crystal, space group, case, method, DOS within ~0.2 eV of EF [states/eV per atom], E_strain [meV atom⁻¹], mean in-plane stress σ∥ (positive = tensile) [GPa]
GeSi7, R3, -0.5% equibiaxial strain in (0001), GFN1-xTB (tight binding), 0.124, 0.493, -0.677